First-principles data

At the DFT-r2SCAN level, triclinic ordered Mg$_{0.25}$Zn$_{0.75}$Ge$_{0.5}$Si$_{0.5}$O$_{3}$ [P1] shows a mean distance from Zn to its 6 nearest neighbours of 2.209 Å.